DFT results

At the r²SCAN+D3 level, Mn5Si3-type Zr5Si3 (space group P63/mcm) shows a formation enthalpy of -0.90 eV/atom. Experimentally, it has a formation enthalpy of -614.2 kJ/mol (hexagonal).

According to r2SCAN, AlNdGe (space group #109) has a formation enthalpy of -0.78 eV/atom.

According to r2SCAN, Na₂O₂ (space group #189) has a formation enthalpy of -1.22 eV/atom. Measurements on it find a formation enthalpy of -510.9 kJ/mol, or -1.324 eV/atom (298 K).

At the HSEsol level, RbTbSe2 (space group R-3m) shows a formation enthalpy of -1.97 eV/atom.